{"compound": "CoSi2(111) without adsorbates, its outer trilayer consisting of one Co plane between two Si planes", "system": "surface Si atom (bonded to 3 Co and Si, and to Mo of the adsorbate; 0.1 Å above the adsorbate-free surface's top heavy atom) beside intact adsorbed Mo(CO)6, adsorption density 0.91 nm⁻²", "method": "RPBE ΔSCF on r2SCAN+rVV10 geometries", "remark": "its lab check passed, but had no case like this; at best metastable, as a reacted form is lower", "EB(Si 2p3/2) (EF = 0, calibrated to one experimental line) [eV]": 99.15, "Si 2p3/2 CLS relative to the substrate component [eV]": -0.34}
{"compound": "bare NiSi(010), in the setting Pnma, whose b is the shortest axis", "system": "surface Si atom (bonded to 4 Ni and Si, and to O of the adsorbate; level with the adsorbate-free surface's top heavy atom) beside intact adsorbed W(CO)6, coverage 0.89 per nm²", "method": "RPBE ΔSCF on r2SCAN+rVV10 geometries", "remark": "its lab check passed, but had no case like this; the thin slab distorts; the surface is metastable, as it has a lower form; a bond of the surface opens", "EB(Si 2p3/2) (EF = 0, calibrated to one experimental line) [eV]": 99.98, "Si 2p3/2 CLS relative to the substrate component [eV]": 0.30}
{"compound": "bare (100)-oriented silicon surface with asymmetric dimers in a primitive (2×2) pattern", "system": "surface Si atom (bonded to 3 Si, and to O of the adsorbate; 0.4 Å below the adsorbate-free surface's top heavy atom) beside intact adsorbed acetic acid, adsorption density 0.85 nm⁻²", "method": "HSE06 ΔSCF on r2SCAN+rVV10 geometries", "BE(Si 2p3/2) relative to E_vac of the surface prior to adsorption (single-line experimental calibration) [eV]": 104.69, "Si 2p3/2 CLS relative to the substrate component [eV]": 0.40}
{"compound": "dehydrated a-SiO2 surface carrying free OH groups (1.4 per nm²) alongside strained, exposed Si atoms", "system": "surface Si atom (bonded to 3 O, and to C of the adsorbate; 1.4 Å below the adsorbate-free surface's top heavy atom) beside reacted GaMe3 (split into C2H6Ga (on O) and CH3 (on Si)), adsorption density 0.69 nm⁻²", "method": "r2SCAN ΔSCF on r2SCAN+rVV10 geometries", "remark": "its lab check passed, but had no case like this; one small patch, and a learned potential made the glass; the surface is metastable, as it has a lower form; other products may be lower", "BE(Si 2p3/2) relative to E_vac of the surface prior to adsorption (single-line experimental calibration) [eV]": 108.28, "Si 2p3/2 CLS relative to the substrate component [eV]": -0.53, "Si 2p3/2 core-level shift excluding final-state screening, relative to the same line of the substrate [eV]": -0.46, "ΔBE_final(Si 2p3/2) vs. substrate peak [eV]": -0.07}
{"compound": "bare C54-phase TiSi2(001)", "system": "surface Si atom (bonded to 2 Si and 4 Ti, and to O of the adsorbate; level with the adsorbate-free surface's top heavy atom) beside intact adsorbed O2, adsorption density 0.64 nm⁻²", "method": "RPBE ΔSCF on r2SCAN+rVV10 geometries", "remark": "its lab check passed, but had no case like this; the thin slab distorts; the surface is metastable, as it has a lower form; at best metastable, as a reacted form is lower", "EB(Si 2p3/2) (EF = 0, calibrated to one experimental line) [eV]": 99.84, "Si 2p3/2 CLS relative to the substrate component [eV]": 0.76}
{"compound": "(2×1)-reconstructed Si0.5Ge0.5(100) with each dimer atom capped by a single H", "system": "surface Si atom (bonded to 2 Si and Ge, and to O of the adsorbate; 1.3 Å below the adsorbate-free surface's top heavy atom) beside reacted RuO4 (split into O3Ru (on Ge and Si) and O (on Si)), adsorption density 0.82 nm⁻²", "method": "r2SCAN ΔSCF on r2SCAN+rVV10 geometries", "remark": "its lab check passed, but had no case like this; one random arrangement of the alloy; other products may be lower", "BE(Si 2p3/2) relative to E_vac of the surface prior to adsorption (single-line experimental calibration) [eV]": 104.77, "Si 2p3/2 CLS relative to the substrate component [eV]": 0.82, "Si 2p3/2 core-level shift excluding final-state screening, relative to the same line of the substrate [eV]": 0.46, "ΔBE_final(Si 2p3/2) vs. substrate peak [eV]": 0.36}
{"compound": "β-Si3N4(0001) with 6.0 F and 6.0 NH per nm²", "system": "surface Si atom (bonded to 3 N, and to C of the adsorbate; 1.2 Å below the adsorbate-free surface's top heavy atom) beside reacted AlMe2(OiPr) (split into C4H10AlFO (with F from the slab, on F) and CH3 (on Si)), adsorption density 0.67 nm⁻²", "method": "PBEsol ΔSCF on r2SCAN+rVV10 geometries", "remark": "its lab check passed, but had no case like this; other products may be lower", "BE(Si 2p3/2) relative to E_vac of the surface prior to adsorption (single-line experimental calibration) [eV]": 106.35, "Si 2p3/2 CLS relative to the substrate component [eV]": -0.28}